the (112) TiCo$_2$Mg$_4$O$_8$ surface (No. 139) was studied in DFT (r2SCAN), where its surface energy σ equals 1.85 J/m^2.
The (411) surface of Lu4Ge3 (I-43d) was studied in DFT (r2SCAN), where its surface energy σ equals 1.50 J/m^2.
the (100) Ta$_{16}$Zn$_7$CuO$_{48}$ surface (No. 12) was studied in DFT (r2SCAN) (remark: may be polar), where its surface energy σ equals 1.17 J/m^2.
The (21-30) surface of Y4Ni17Ru3 (P-62m) was studied in DFT (r2SCAN), where its surface energy σ equals 2.18 J/m^2.